Computed values

compound; space group; method; result
Ti3P-type Nb3Si; P4_2/n, #86; r²SCAN; states at the Fermi level 0.60 per eV per atom
Zn4Au4La3; Immm, #71; r²SCAN; states at Fermi level with spin-orbit coupling 0.64 per eV per atom